First-principles data

At the RPBE ΔSCF on r²SCAN+rVV10 geometries level, a surface Ru atom (bonded to H and 9 Ru; 1.2 Å below the adsorbate-free surface's top heavy atom) beside intact adsorbed SiMe4 on Ru(0001), with a quarter layer of O in hcp hollows (2×2) (coverage 0.99 per nm²) (remark: its lab check passed, but had no case like this) shows a Ru 3d5/2 binding energy (referenced to the Fermi level, calibrated to one measured line) of 279.61 eV and a Ru 3d5/2 core-level shift with respect to the substrate line of -0.39 eV.

At the PBEsol ΔSCF on r²SCAN+rVV10 geometries level, a surface Ru atom (bonded to 6 Al and 4 Ru, and to Si of the adsorbate; level with the adsorbate-free surface's top heavy atom) beside reacted SiI4 (split into ISi (on Ru) and 3 × I (on Ru)) on clean RuAl(110) (adsorption density 1.00 nm⁻²) (remark: its lab check passed, but had no case like this; its calibration, in a metal, may not carry over; other products may be lower) shows a Ru 3d5/2 binding energy (referenced to the Fermi level, calibrated to one measured line) of 278.81 eV.